First-principles data

Zn2PdTi [P4/mmm, no. 123] by WC => density of states within about 0.2 eV of the Fermi level 0.804 states/eV per atom, mean Fermi velocity 3.430 10⁵ m/s
C54-TiSi2 by PBE => density of states within about 0.2 eV of the Fermi level 0.364 states/eV per atom
CoPd [R-3m], (10-10) surface, 4.6 Å film by PBE => density of states within about 0.2 eV of the Fermi level 1.259 states/eV per atom, spin polarisation near the Fermi level -76.11 %, largest spin moment on one atom 2.074 μB
Mo2W2Ta [C2/m, no. 12] by rev-vdW-DF2 => density of states within about 0.2 eV of the Fermi level 0.448 states/eV per atom
diamond-cubic Ge [Fd-3m] by optB88-vdW (remark: doubtful) => density of states within about 0.2 eV of the Fermi level 0.013 states/eV per atom
VWSi4 [C2/m] by PBE => density of states within about 0.2 eV of the Fermi level 0.336 states/eV per atom
Zr2CN(010) surface [C2/m, no. 12], 6.6 Å film by PBE => density of states within about 0.2 eV of the Fermi level 0.536 states/eV per atom
NiRuSi4(100) surface [C2/m, no. 12], 6.3 Å film by PBE => density of states within about 0.2 eV of the Fermi level 0.491 states/eV per atom
Mo3Sn [P63/mmc] by WC => density of states within about 0.2 eV of the Fermi level 0.645 states/eV per atom
Hf3Ge2(100) surface [P4/mbm, no. 127], 7.1 Å film by rev-vdW-DF2 => density of states within about 0.2 eV of the Fermi level 1.108 states/eV per atom
SiC [Ama2], (100) surface, 7.2 Å film by AM05 => density of states within about 0.2 eV of the Fermi level 0.196 states/eV per atom
Ti2Pd3 [Cmcm], (001) surface, 6.9 Å film by r2SCAN => density of states within about 0.2 eV of the Fermi level 0.931 states/eV per atom